First-principles data

1. RuFeMn2N4 (P1, no. 1): r2SCAN meta-GGA electronic density of states at the Fermi level N(E_F) 0.45 per eV per atom
2. Sr2CrSnO6 (C2/m): r2SCAN+U Weiss temperature θ_W 5.2 K